Simulation summary

* Be$_{2}$HgZn$_{3}$S$_{6}$ in C2: DFT (PBEsol) bulk modulus 80 GPa